First-principles data

When a native Ga interstitial in LuGG garnet is calculated with r²SCAN, against HSE06's band edges, the deepest defect level measured from the nearest band edge is 1.46 eV.

We ran r²SCAN, against HSE06's band edges on interstitial Y in CaY2O4 in Fd-3m and found that its deepest defect level measured from the nearest band edge is 0.92 eV.

We ran r²SCAN, against HSE06's band edges on the Cu interstitial in orthorhombic ordered In₀.₅Al₀.₅N in Pmc2₁ and found that its deepest defect level measured from the nearest band edge is 0.32 eV.

When Pt on Ga's site in CuGaTeSe in I212121 is calculated with r²SCAN+rVV10, against HSE06's band edges, the deepest defect level measured from the nearest band edge is 0.52 eV.

When interstitial Cl in IrN2 in P21/c is calculated with r²SCAN, against HSE06's band edges, the deepest defect level measured from the nearest band edge is 0.11 eV.

When interstitial Cl in α-PbO2-type SnO2 in Pbcn is calculated with r²SCAN, against HSE06's band edges, the deepest defect level measured from the nearest band edge is 0.90 eV.

We ran r²SCAN, against HSE06's band edges on Si on P's site in zinc-blende InP in F-43m and found that its deepest defect level measured from the nearest band edge is 0.19 eV and its dopant acceptor ionisation energy from the valence-band edge is 0.19 eV.

When Sc vacancy in Sc3IrO6 in R-3 is calculated with r²SCAN, against HSE06's band edges, the deepest defect level measured from the nearest band edge is 1.68 eV.

We ran r²SCAN+rVV10, against HSE06's band edges on the Al interstitial in rhombohedral As₂Te₂Se in R-3m (remark: relaxed again to a volume 8% larger than its try's) and found that its deepest defect level measured from the nearest band edge is 0.21 eV.

We ran r²SCAN, against HSE06's band edges on the Ag interstitial in triclinic ordered Ga₁.₅Al₀.₅O₃ in P-1 and found that its deepest defect level measured from the nearest band edge is 0.95 eV.

When the Ag interstitial in 3C-carborundum is calculated with r²SCAN, against HSE06's band edges, the deepest defect level measured from the nearest band edge is 0.43 eV.

When the H interstitial in triclinic NaTc₁₂Br₂₅ in P-1 is calculated with r²SCAN+rVV10, against HSE06's band edges, the deepest defect level measured from the nearest band edge is 0.33 eV, the donor level below the CBM is 0.33 eV, the acceptor level above the VBM is 1.56 eV and the formation energy of H_i⁺ at the VBM is -0.06 eV.

We ran r²SCAN, against HSE06's band edges on interstitial Zn in rock-salt CaO in Fm-3m and found that its deepest defect level measured from the nearest band edge is 0.76 eV.

When the H interstitial in rorisite (calcium chlorofluoride) is calculated with r²SCAN+rVV10, against HSE06's band edges, the deepest defect level measured from the nearest band edge is 2.72 eV, the donor level below the CBM is 2.72 eV, the acceptor level above the VBM is 4.55 eV and the formation energy of H_i⁺ at the VBM is -1.10 eV.

When the Fe interstitial in orthorhombic ordered InAs₀.₇₅P₀.₂₅ in Pmm2 is calculated with r²SCAN+rVV10, against HSE06's band edges, the deepest defect level measured from the nearest band edge is 0.18 eV.

When the H interstitial in wurtz-stannite Cu₂MgSiS₄ is calculated with r²SCAN+rVV10, against HSE06's band edges, the deepest defect level measured from the nearest band edge is 1.19 eV, the donor level below the CBM is 1.91 eV, the acceptor level above the VBM is 1.19 eV and the formation energy of H_i⁺ at the VBM is 0.88 eV.

We ran r²SCAN, against HSE06's band edges on a Zn substitutional on Ga in β-gallium sesquioxide and found that its deepest defect level measured from the nearest band edge is 1.47 eV, its acceptor level above the VBM is 1.47 eV, its defect capture barrier E_b (classical) is 0.62 eV and its acceptor-related photoluminescence band maximum ħω_max is 1.63 eV.

When Na on Lu's site in LuTaO4 in P2/c is calculated with r²SCAN, against HSE06's band edges, the deepest defect level measured from the nearest band edge is 1.12 eV.

When interstitial H in Cs2NaAsBr6 in Fm-3m is calculated with r²SCAN+rVV10, against HSE06's band edges, the deepest defect level measured from the nearest band edge is 1.28 eV, the donor level below the CBM is 1.28 eV, the acceptor level above the VBM is 1.92 eV and the formation energy of H_i⁺ at the VBM is 0.02 eV.

When interstitial Zn in HfTiO4 in P-1 is calculated with r²SCAN, against HSE06's band edges, the deepest defect level measured from the nearest band edge is 1.04 eV.

When the Ca interstitial in orthorhombic Ba₄Ti₃O₁₀ in Fmm2 is calculated with r²SCAN, against HSE06's band edges (remark: with a trapped carrier that spread in a larger cell), the deepest defect level measured from the nearest band edge is 0.46 eV.

We ran r²SCAN, against HSE06's band edges on Sb on Se's site in CuGaSeS in I212121 and found that its deepest defect level measured from the nearest band edge is 0.44 eV.

When a B substitutional on C in orthorhombic hafnium carbodiimide (Hf(CN₂)₂) in Pbcn is calculated with r²SCAN, against HSE06's band edges, the deepest defect level measured from the nearest band edge is 1.08 eV, the acceptor level above the VBM is 1.08 eV, the defect capture barrier E_b (classical) is 1.49 eV and the acceptor-related photoluminescence band maximum ħω_max is 2.06 eV.

We ran r²SCAN+rVV10, against HSE06's band edges on the H interstitial in rhombohedral CdGa₄Sb₄S in R3m and found that its deepest defect level measured from the nearest band edge is 0.27 eV, its donor level below the CBM is 0.50 eV, its acceptor level above the VBM is 0.27 eV and its formation energy of H_i⁺ at the VBM is 1.58 eV.